First-principles data

Calculations on InS (indium monosulfide) [R3̄m, no. 166] with HSE06 yield a theoretical band gap of 1.6 eV. When InS (orthorhombic, Pnnm) is measured, the band gap is 2.07 eV (4.2 K).
With r²SCAN+rVV10, we obtain for CsAgSiTe₃ [P2₁3, no. 198] a theoretical band gap of 1.7 eV.